First-principles data

Within DFT-r2SCAN, the interstitially C-doped asymmetric Σ75 52.2° (3 -4 0)/(2 -11 10) GB of CsCl-type RuAl (site no. 1 of 125 in order of increasing energy from a machine-learning potential, 0.75 solutes per nm²) (remark: not checked against measurements) is found to have a segregation energy from its most stable site in bulk RuAl (negative if bound) of -1.49 eV.